Ba2Pt4Sn3As in P-4m2, No. 115 by r²SCAN → plasma frequency ωp 3.94 eV, √⟨v_F²⟩ 5.31 ×10⁵ m/s, resistivity–mean free path product (ρλ) 18.0 ×10⁻¹⁶ Ω m², lowest plasma frequency ωp 2.04 eV, maximum plasma frequency 4.60 eV, resistivity–mean free path product along the best axis 12.8 ×10⁻¹⁶ Ω m²